CeMgTcN3 (space group P2_1/m); r²SCAN shifted to the HSE06 gap; n∞ 4.49; electronic dielectric constant 20.1; n at 589 nm 3.91; Δn(λ → ∞) 1.458; double refraction for 589 nm light 1.093; lowest photon energy with direct absorption coefficient α_dir ≥ 1 μm⁻¹ 0.99 eV
Rb2Ag2ThS4 (space group C2/m); r²SCAN+rVV10 shifted to the HSE06 gap; n∞ 2.29; electronic dielectric constant 5.23; n at 589 nm 2.42; Δn(λ → ∞) 0.136; double refraction for 589 nm light 0.183; lowest photon energy with direct absorption coefficient α_dir ≥ 1 μm⁻¹ 2.88 eV
Na2LiSb (space group P6_3/mmc); r²SCAN+rVV10 shifted to the HSE06 gap; n∞ 2.68; electronic dielectric constant 7.17; n at 589 nm 3.32; Δn(λ → ∞) 0.035; double refraction for 589 nm light 0.364; lowest photon energy with direct absorption coefficient α_dir ≥ 1 μm⁻¹ 1.46 eV
BaSrMgAsP (space group Cmc21); r²SCAN+rVV10 shifted to the HSE06 gap; n∞ 2.78; electronic dielectric constant 7.71; n at 589 nm 3.39; Δn(λ → ∞) 0.056; double refraction for 589 nm light 0.081; lowest photon energy with direct absorption coefficient α_dir ≥ 1 μm⁻¹ 2.02 eV
ZnTeO4 (space group Pbcn); r²SCAN shifted to the HSE06 gap; n∞ 2.02; electronic dielectric constant 4.10; n at 589 nm 2.09; Δn(λ → ∞) 0.053; double refraction for 589 nm light 0.047; lowest photon energy with direct absorption coefficient α_dir ≥ 1 μm⁻¹ 2.96 eV
C15H11FN2O3S (space group P-1); r²SCAN+rVV10 shifted to the HSE06 gap; n∞ 1.83; electronic dielectric constant 3.35; n at 589 nm 1.90; Δn(λ → ∞) 0.488; double refraction for 589 nm light 0.584; Abbe's number 14
Sr2YBiO6 (space group R-3); r²SCAN shifted to the HSE06 gap; n∞ 1.96; electronic dielectric constant 3.86; n at 589 nm 2.01; Δn(λ → ∞) 0.026; double refraction for 589 nm light 0.025; Abbe's number 27
DyBi2O4Br (space group P4/mmm); r²SCAN shifted to the HSE06 gap; n∞ 2.27; electronic dielectric constant 5.17; n at 589 nm 2.37; Δn(λ → ∞) 0.093; double refraction for 589 nm light 0.096; lowest photon energy with direct absorption coefficient α_dir ≥ 1 μm⁻¹ 3.06 eV